{"formula": "KSbSe2", "sg": "P-1", "xc": "HSE06+D3", "computed smallest direct gap [eV]": 2.05}
{"formula": "B5CdK3O10", "sg": "P21/c", "case": "at the r²SCAN equilibrium geometry", "xc": "CAM-B3LYP", "computed smallest direct gap [eV]": 8.83}